DFT results

When Au/AlN(10-10) (single adatom, bare surface) is calculated with DFT (PBEsol) (remark: the same calculation in r2SCAN+rVV10 missed its lab check on barriers), the hopping diffusion barrier in the easiest direction is 0.409 eV and the hopping diffusion barrier in the second easiest direction is 0.762 eV.